First-principles data

At the DFT (r2SCAN) level, orthorhombic NaCuUSe₃ (Cmcm, orthorhombic) shows a formation energy of -1.26 eV per atom.
According to DFT (r2SCAN), tetragonal YIr₄Ge₆ (I4̄2m, tetragonal) has a formation energy of -0.52 eV per atom.
According to DFT (r2SCAN), orthorhombic Rh₃AuZn₄ (Pmmm, orthorhombic) has a formation energy of -0.43 eV per atom.
At the DFT (r2SCAN) level, hexagonal V₄C₃As (P6₃/mmc, hexagonal) shows a formation energy of -0.55 eV per atom.
At the DFT (r2SCAN) level, Li3NdBi2S6 (C2/m) shows a formation energy of -1.25 eV per atom.
At the r2SCAN+rVV10 level, La3Sb2Te (P-3m1) shows a formation energy of -1.67 eV per atom.
According to DFT (r2SCAN), rhombohedral KTl(BH₄)₂ (R3̄m, rhombohedral) has a formation energy of -0.27 eV per atom.
At the r2SCAN+rVV10 level, Tl3LaSm2Te6 (C2/m) shows a formation energy of -1.27 eV per atom.
According to DFT (r2SCAN), orthorhombic LiCaVO₄ (Cmcm, orthorhombic) has a formation energy of -2.88 eV per atom.
At the DFT (r2SCAN) level, trigonal Ag₂Zn₄Al₃ (P3m1, trigonal) shows a formation energy of 0.06 eV per atom.
At the r2SCAN+rVV10 level, rhombohedral Bi₃Te₄ (R3̄m, rhombohedral) shows a formation energy of -0.19 eV per atom.
At the DFT (r2SCAN) level, Hf6RuIr5 (P2/m) shows a formation energy of -0.95 eV per atom.
According to DFT (r2SCAN), orthorhombic Ni₄GaGe (Pmc2₁, orthorhombic) has a formation energy of -0.30 eV per atom.
According to DFT (r2SCAN), tetragonal ZrPd₉Al₂ (P4/mmm, tetragonal) has a formation energy of -0.70 eV per atom.
At the DFT (r2SCAN) level, tetragonal Mg₃HfPd₄ (P4/mmm, tetragonal) shows a formation energy of -0.70 eV per atom.
According to DFT (r2SCAN), hexagonal LaCu₂Zn (P6₃/mmc, hexagonal) has a formation energy of -0.24 eV per atom.
According to DFT (r2SCAN), orthorhombic Ti₂TaGe₆ (C222, orthorhombic) has a formation energy of -0.34 eV per atom.
According to DFT (r2SCAN), Zr2Ti3Co2 (C2/m) has a formation energy of -0.13 eV per atom.
At the DFT (r2SCAN) level, tetragonal TiMnPd₆ (P4/mmm, tetragonal) shows a formation energy of -0.53 eV per atom.
According to r2SCAN+rVV10, Ba2ZnSnN (P21/m) has a formation energy of -0.66 eV per atom.
At the r2SCAN+rVV10 level, HgPtCl5 (C2/c) shows a formation energy of -0.66 eV per atom.
At the DFT (r2SCAN) level, tetragonal Ta₄Nb₅Au (P4/mmm, tetragonal) shows a formation energy of -0.02 eV per atom.
According to DFT (r2SCAN), hexagonal TaIrGa (P6̄m2, hexagonal) has a formation energy of -0.59 eV per atom.
According to DFT (r2SCAN), tetragonal BaSr₂CaPd (P4/mmm, tetragonal) has a formation energy of -0.28 eV per atom.